First-principles data

[r2SCAN meta-GGA] Mg3Al13 [Amm2]: ε1 at 633 nm = -45, imaginary permittivity ε″ at 633 nm = 34
[r²SCAN+rVV10] Pt3IrS8 [R-3m]: ε1 at 633 nm = 14, imaginary permittivity ε″ at 633 nm = 6.5
[r2SCAN meta-GGA] Ba3Ag4Ga4 [Immm]: ε1 at 633 nm = -12, imaginary permittivity ε″ at 633 nm = 10
[r2SCAN meta-GGA] Zr6AlSb2 [P-62m]: ε1 at 633 nm = -4.9, imaginary permittivity ε″ at 633 nm = 21
[r2SCAN meta-GGA] GdFe4B [P6/mmm]: ε1 at 633 nm = -0.05, imaginary permittivity ε″ at 633 nm = 25
[r2SCAN meta-GGA] Pt6InGe [P4/mmm]: ε1 at 633 nm = 8.9, imaginary permittivity ε″ at 633 nm = 38
[r2SCAN meta-GGA] BaRh4B4 [P42/n]: ε1 at 633 nm = 5.9, imaginary permittivity ε″ at 633 nm = 20
[r2SCAN meta-GGA] SnGeS2 [Pmm2]: ε1 at 633 nm = 19, imaginary permittivity ε″ at 633 nm = 17
[r2SCAN meta-GGA] Sc2W2C3 [C2/m]: ε1 at 633 nm = 6.4, imaginary permittivity ε″ at 633 nm = 17
[r2SCAN meta-GGA] Nb2PtAu2 [Immm]: ε1 at 633 nm = 1.3, imaginary permittivity ε″ at 633 nm = 25
[r2SCAN meta-GGA] Sc2SbSe [P-6m2]: ε1 at 633 nm = 5.4, imaginary permittivity ε″ at 633 nm = 9.2
[r2SCAN meta-GGA] RhAs2 [Pnnm]: ε1 at 633 nm = 16, imaginary permittivity ε″ at 633 nm = 14
[r2SCAN meta-GGA] BaMg2Zn3 [Cmcm]: ε1 at 633 nm = -11, imaginary permittivity ε″ at 633 nm = 23
[r2SCAN meta-GGA] Y2Ru2Si2B [C2/m]: ε1 at 633 nm = 8.1, imaginary permittivity ε″ at 633 nm = 13
[r2SCAN meta-GGA] LaPd2Pt [P4/mmm]: ε1 at 633 nm = 17, imaginary permittivity ε″ at 633 nm = 24
[r2SCAN meta-GGA] MgZn17In [R3m]: ε1 at 633 nm = -34, imaginary permittivity ε″ at 633 nm = 27
[r2SCAN meta-GGA] PrPt [Pnma]: ε1 at 633 nm = 6.2, imaginary permittivity ε″ at 633 nm = 13
[r2SCAN meta-GGA] Zr2NiRh [P2_1/m]: ε1 at 633 nm = -1.7, imaginary permittivity ε″ at 633 nm = 24
[r2SCAN meta-GGA] Sc4Pt5Al [P4/mmm]: ε1 at 633 nm = -5.7, imaginary permittivity ε″ at 633 nm = 9.8
[r2SCAN meta-GGA] Mg5AgIn6 [Immm]: ε1 at 633 nm = -23, imaginary permittivity ε″ at 633 nm = 26
[r2SCAN meta-GGA] La3IrGa3Sn2 [P-62m]: ε1 at 633 nm = 6.9, imaginary permittivity ε″ at 633 nm = 22
[r2SCAN meta-GGA] SrPt3In3 [Pmmn]: ε1 at 633 nm = -10, imaginary permittivity ε″ at 633 nm = 14
[r2SCAN meta-GGA] Sr2MgIn [P4/mmm]: ε1 at 633 nm = -6.1, imaginary permittivity ε″ at 633 nm = 16
[r2SCAN meta-GGA] Pd8Bi2S [Immm]: ε1 at 633 nm = -5.4, imaginary permittivity ε″ at 633 nm = 21